Computed values

polar orthorhombic (Pca21) ZrO2 with Ge on 9.38% of the cation sites, stress-free, one quasi-random Zr29Ge3O64 cell, uniform polarization reversal with oxygen crossing the cation planes, through Pbcm
functional: GGA-PBEsol
remark: the same calculation in r2SCAN+rVV10 missed its lab check; the polar phase is strongly distorted; real films switch at far lower fields
intrinsic coercive field from the path's steepest slope (forward): 16.9 MV/cm
intrinsic coercive field from the path's steepest slope (backward): 17.5 MV/cm

α-quartz SiO2 [P3221], interstitial Na, charge +1
functional: r²SCAN
Bader charge of O (mean over 2 atoms 2.2 Å from the defect's centre): -1.64 e
Bader charge of O (mean over 3 atoms 2.4 Å from the defect's centre): -1.64 e
Bader charge of O (one atom 2.5 Å from the defect's centre): -1.64 e
Bader charge of Si (mean over 2 atoms 2.8 Å from the defect's centre): 3.25 e
Bader charge of Si (mean over 2 atoms 2.9 Å from the defect's centre): 3.26 e
Bader charge of Si (mean over 2 atoms 3.4 Å from the defect's centre): 3.26 e

amorphous In-Zn-O with In:Zn = 2:1, In atom (bonded to 5 O; 3.39 Å from the defect) at interstitial H (charge +1; as a hydroxyl; nearest metals Zn at 2.3 Å, In at 2.6 Å, In at 2.6 Å, Zn at 2.6 Å and In at 2.9 Å)
functional: LAK on r2SCAN geometries
remark: such values missed their lab check, which had only other elements; a learned potential made the glass
quadrupole coupling C_Q of ¹¹⁵In: -86 MHz

Ru(0001) (clean surface), reaction Mo(NtBu)2(NMe2)2 → C12H29MoN4* + H* (by C-H scission; Mo(NtBu)2(NMe2)2 = bis(tert-butylimido)bis(dimethylamido)molybdenum), slab cell with a surface area of 1.57 nm²
functional: RPBE//r2SCAN+rVV10
remark: r2SCAN+rVV10 missed its lab check on barriers
activation barrier (from the adsorbed state): 0.51 eV
transition-state energy (relative to the separated reactants): 1.07 eV